TaC [Fm-3m], Fe migration by the vacancy mechanism, on Ta's site, paired with a vacancy of Ta
functional: DFT (r2SCAN)
QTAIM (Bader) net atomic charge of Fe at the saddle point: 0.83 e
magnetic moment of Fe at the transition state: 2.60 Bohr magnetons
relaxation volume at the saddle point: 3.7 Å^3
shortest Fe-C interatomic distance at the saddle point: 1.97 Å